Simulation summary

| crystal | space group | method | result |
|---|---|---|---|
| zircon-type holmium orthovanadate | - | vdW-DF-cx | energy of formation -3.15 eV per atom |
| ScSI | Pmmn, orthorhombic | r2SCANh | lattice constant a 3.920 Å; lattice constant b 5.074 Å; lattice constant c 9.377 Å |